Simulation summary

According to PBEsol ΔSCF on r2SCAN+rVV10 geometries, an F atom (in F5W; bonded to W; F-W 1.83 Å; one of 2 alike) of the adsorbed product of the step WF6 → WF5* + F* on bare Ir(111) (coverage 0.98 per nm²) (remark: its lab check passed, but had no case like this; the product may have lower forms) has a F 1s binding energy (referenced to the Fermi level, calibrated to one measured line) of 684.48 eV.
According to PBEsol on r2SCAN geometries, Cd migration by the vacancy mechanism in W [Im-3m] (on W's site, paired with a vacancy of W) (remark: the same calculation in r2SCAN missed its lab check on differences between solutes) has an activation energy of diffusion with equilibrium vacancies of 4.72 eV and a Q at fixed vacancy concentration of 1.31 eV.
At the harmonic transition-state theory on RPBE//rev-vdW-DF2 level, HI* → H* + I*, IrAl(110), Al/Ir-terminated, 4.9 I·nm⁻² pre-adsorbed (surface cell area 1.02 nm²) shows a log10 kb (s⁻¹ per site, unit coverages) at 300 °C of 4.0.
At the r2SCAN+rVV10 level, the ligand transfer F* + Al(CH3)3 → CH3* + AlF(CH3)2, which hands CH3 to a top Hf atom (originally bonded to 5 F and 3 O; already with 1 CH3 in place of as many F) on surface-fluorinated monoclinic HfO2(-111) (F coverage: 18.3 atoms/nm²) (1.31 nm² surface cell) (remark: not checked against measurements; the starting surface has a lower form; the surface is metastable, as it has a lower form) shows an energy of adsorption before the reaction step (negative if bound) of -0.83 eV and a ΔEr between separated reactants and separated products, surface in its lowest-lying structure found of 0.66 eV.
According to transition-state theory with Eckart tunneling on r2SCAN-D4//ωB97X-D3(BJ), the gas-phase ligand exchange ScCl3 + Si(CH3)3(N(CH3)2) → Sc(N(CH3)2)Cl2 + SiCl(CH3)3 (remark: not checked against measurements; overstated, as the saddle lies below the reactants; the pair may be trapped as a complex) has a log₁₀ of the rate coefficient in cm³ molecule⁻¹ s⁻¹ at 100 °C in the high-pressure limit of -17.7, a log₁₀ of the rate coefficient in cm³ molecule⁻¹ s⁻¹ at 200 °C in the high-pressure limit of -17.4, a log₁₀ of the rate coefficient in cm³ molecule⁻¹ s⁻¹ at 300 °C in the high-pressure limit of -17.2 and a log₁₀ of the rate coefficient in cm³ molecule⁻¹ s⁻¹ at 400 °C in the high-pressure limit of -17.0.
At the r2SCAN with half a core hole level, an O atom (neighbours Zn at 1.96 Å (which has 4 O), Zn at 2.01 Å (4 O), Zn at 2.02 Å (4 O), In at 2.13 Å (5 O)) in amorphous ternary oxide containing indium and zinc in a mole ratio of 1 to 2 (non-defective cell, melt-quench realization 6, spectrum broadened by 1 eV, photon energies calibrated using the experimental ZnO peak) (remark: such values missed their lab check; a learned potential made the glass) shows an E_onset (O K-edge, σ = 0.25 Mb) of 532.17 eV, a center of gravity of the O K-edge absorption from 528 to 548 eV of 538.62 eV, an energy of the 1st of 2 peaks in the oxygen K-edge X-ray absorption spectrum of 535.2 eV and an energy position of oxygen K-edge XANES peak 2 of 2 of 539.0 eV.
At the r²SCAN level, Zr in solid solution in PtAl2 [No. 225] (rich limits from the elemental reference phases or the onset of spontaneous vacancy formation, neglecting secondary compound phases) (remark: this method missed its lab check) shows a Q (V_Al mechanism, equilibrium, Pt-rich, from the most stable site) of 1.83 eV and an equilibrium activation energy for diffusion by the Al vacancy mechanism, relative to its most stable site (Al-rich limit) of 3.28 eV.
At the r2SCAN with semicore states level, an O atom (bonded to 4 Zn at 1.98 to 2.04 Å) in amorphous Ga-Zn oxide (Ga:Zn = 1:5) (defect-free, quenched sample 4) (remark: such values missed their lab check; a learned potential made the glass) shows a NQCC C_Q for ¹⁷O of -1.52 MHz.
At the rev-vdW-DF2//r2SCAN+rVV10 level, the etch step (*N)2SiF2 + HF(g) + HF(g) → (*N)SiF3 + *NH + HF(g) (HF breaking the Si-N back bond, with a second HF as the proton's relay; once the site has reacted with 1 HF) on amorphous Si3N4 surface terminated with 4.3 NH2 and 4.3 NH per nm² (cleavage of the 1.71 Å bond of the Si initially coordinated by F at 1.59 and 1.60 Å and N at 1.71 and 1.73 Å, cell area 1.16 nm²) (remark: not checked against measurements; its edge-sharing tetrahedra may be unusually reactive; one patch of a glass that a learned potential made; one site of one small amorphous model; the surface is metastable, as it has a lower form) shows a reaction energy from separated reactants to separated products of -0.92 eV and a ΔE (separated reactants → adsorbed products) of -1.35 eV.
At the ωB97M-V/SMD//B3LYP-D4 level, the second transition state in the aqueous cleavage of the In-N bond of In(NH2)2(NH3)-NHIn(NH2)2(NH3) (a cluster model of InN) by HCl (3 further explicit waters, etchant at 1 mol/L, its parts already together, a path on which the metal first binds the new group; at this point: In-N breaks) shows a Wiberg bond order (WBO) of the indium–nitrogen bond to the leaving group of 0.09, an intrinsic atomic orbital (IAO) charge on the In center of 1.35 e and an IAO partial charge of the leaving nitrogen atom of -1.05 e.
At the rev-vdW-DF2 level, the reaction Ti(N(CH3)2)2Cl2* + H* → Ti(N(CH3)2)Cl2* + HN(CH3)2* on Si/Ti-terminated Ti5Si3(0001) (remark: the program warned about an electronic state; the barrier may be far too high, as the path may not begin at the reactant's lowest pose) shows a breaking Ti-N bond distance at the TS of 3.65 angstrom, a N-H bond length in the transition state (forming bond) of 1.31 angstrom, a magnitude of the TS imaginary frequency with the slab atoms held fixed of 1146 cm⁻¹, a transition-state net Bader charge of the adsorbate of -0.78 e and a ZPVE correction to the forward barrier height of -0.11 eV.
At the optB88-vdW//rev-vdW-DF2 level, the reaction (CH3)2NNH2* → N(CH3)2* + NH2* on Mo(110) precovered with 4.5 N(CH3)2 per nm² (surface cell area 1.12 nm²) (remark: the same calculation in rev-vdW-DF2 missed its lab check on clean surfaces' barriers; the layer rearranges into a higher form than its reference, and a lower one may exist; only an estimate, as no saddle converged) shows an Ea from the adsorbed reactant of 0.52 eV and a ΔETS relative to the clean surface (gas-phase reference for both) of 1.42 eV.
According to LC-ωPBE-D3(BJ)/SMD//B3LYP-D4 with no outer waters, the aqueous conversion of [Bi(C2H6NO)(C2H8NO)(H2O)4]³⁺ (distorted pentagonal bipyramidal, singlet, ligand bound by 1 alcohol O, 1 alcohol OH and 1 amine N, protonated at amine N and coordinated alcohol O) to [Bi(C2H7NO)(C2H8NO)(OH)(H2O)4]³⁺ (pentagonal bipyramidal, singlet, ligand bound by 1 alcohol O and 1 alcohol OH, protonated at amine N ×2 and coordinated alcohol O) (balanced by liquid water; ligand, in any protonation state: ethanolamine) (remark: not checked against measurements) has a standard Gibbs free energy change at 25 °C of 22.3 kJ mol⁻¹.
According to r2SCAN-D4/SMD//B3LYP-D4, the aqueous cleavage of the B-O bond of [BF3-OSiH3]⁻ (a cluster model of borosilicate glass) by water (helped by H3PO4) (3 more waters included explicitly, 1 mol dm⁻³ etchant, proceeds directly with no adduct) (remark: this method missed its lab check) has a Gibbs free energy of the reactant complex relative to the separated reactants at 25 °C of 5.4 kJ mol⁻¹, a ΔGTS (relative to separated reactants, B-O formation, B-O cleavage, H transfer, T = 25 °C) of 118.4 kJ mol⁻¹ and a G(product complex) − G(separated reactants) at 25 °C of 12.1 kJ mol⁻¹.
According to RPBE//rev-vdW-DF2, the transfer of one hydrogen atom from H2O* to the surface, leaving OH*, on RhAl(110) (Al/Rh-terminated, 3.0 preadsorbed AlCl/nm²) (surface cell area 1.01 nm²) (remark: not checked against measurements; the search may have missed a lower arrangement of the layer) has a ΔE of reaction with adsorbates at infinite separation of -0.20 eV.
At the DD-PBE0 on HSE06 geometries level, Os on Ti's site in tetragonal SrTiO3 [I4/mcm] (charge +1, spin 3/2, about C1 symmetry, nucleus: Ti with 6 O at 1.87 to 2.04 Å, 3.93 Å from the atom with the most spin, mean of 3 alike) (remark: not checked against measurements; some of the distortion may be the host's own) shows a ⁴⁷Ti quadrupolar coupling constant of 9.33 MHz.